First-principles data

formula & symmetry & theory & remark & energy of formation [eV/atom] \\
\hline
ZrRuCoAl & F-43m & LDA & - & -0.64 \\
Nb2Co3Ag2 & R3m & MACE-MPA-0 (machine-learned potential) & - & 0.31 \\
BaMgAg2Nb2O8 & P-3 & LAK & doubtful: it includes the strain energy of another functional's geometry & -2.42 \\
TeO2Cl2 & Fdd2 & r2SCAN+rVV10 & doubtful: it includes the strain energy of another functional's geometry & -0.48 \\
In2Al4N3As3 & Cm & HSE06 & doubtful: it includes the strain energy of another functional's geometry & -0.51 \\
LaMnSb2 & P4/nmm & LDA & doubtful: it includes the strain energy of another functional's geometry & -0.55 \\
C10H8N2Te2 & P21/c & r2SCAN+D3(BJ) & doubtful: it includes the strain energy of another functional's geometry & 0.06 \\
Ti3Nb2Cr2 & C2/m & MACE-MPA-0 (machine-learned potential) & - & 0.07 \\
Zr4MoN3 & P6_3/mmc & r²SCAN & - & -1.38 \\
LiO2 & P4_2/mnm & MACE-MPA-0 (machine-learned potential) & doubtful: it relaxed to a cell whose proportions differ from the given one's by over 8% & -0.92 \\
Sc4PbTe3 & Pm-3m & MACE-MPA-0 (machine-learned potential) & - & -0.96 \\
KLiCrO4 & I-4 & GGA-PBEsol & - & -2.05 \\
Ag2CdGeS2Se2 & Fmm2 & WC & doubtful: it includes the strain energy of another functional's geometry & -0.28 \\
YB2C & Pmma & r²SCAN & - & -0.57 \\
Ba4Zn3Al & Pmm2 & r²SCAN & - & -0.20 \\
Rb4AuI2Cl & Imma & r²SCAN & - & -1.52 \\
ordered Mo0.75W0.25Se3 & Cm & SCAN+rVV10 & doubtful: it includes the strain energy of another functional's geometry & -0.08 \\
Co8Fe4GaSi3 & Pm-3m & r2SCAN-L & - & -0.32 \\
Ag2Ni5 & I4/mmm & r2SCAN+rVV10 & - & 0.15 \\
Hf3Fe2Ni & I4/mmm & SevenNet-l3i5 (machine-learned potential) & - & -0.42 \\
Co6IrGe4 & P3m1 & HSE06 & doubtful & -0.11 \\
Ga3Al2N3P2 & Cm & GGA-PBEsol & - & -0.58 \\
Mg7Pb & P-6m2 & r²SCAN & - & -0.02 \\
Co2AgAl & P4/mmm & RPA@PBEsol & doubtful: it includes the strain energy of another functional's geometry & 0.07 \\
Pb3Cu2Zn2P4 & P-3m1 & r²SCAN & - & -0.11 \\
Ca2Mo2NO5 & P4/mmm & r2SCAN+rVV10 & - & -2.36 \\
BiAsSe3 & P21/m & HSE06 & doubtful: it includes the strain energy of another functional's geometry & -0.19 \\
HfPt2Se6 & C2/m & rev-vdW-DF2 & - & -0.66 \\
HfNb3Pt4Si4 & Pm & GGA-PBEsol & - & -0.93 \\
AgCuHgSnSe4 & Aem2 & r²SCAN & - & -0.25 \\
Sn7Ge4C & P3m1 & PET-OMat-S (machine-learned potential) & - & 0.38 \\
AgCNSe & Pnnm & GGA-PBEsol & - & 0.36 \\